Calculated properties

A Ga atom (bonded to 4 O; 3.81 Å from the defect) at interstitial H (charge -1; as H on metal; nearest metals Ga at 1.6 Å, Ga at 3.3 Å, Zn at 3.5 Å, Zn at 3.5 Å and Ga at 3.6 Å) in low-density a-InGaZnO4 model with ρ = 4.75 g·cm⁻³ was studied in LAK on r2SCAN geometries (remark: such values missed their lab check; a learned potential made the glass; usually not the lowest form at this charge; includes a lasting rearrangement of the glass), where its ⁷¹Ga quadrupolar coupling constant C_Q equals -17.1 MHz.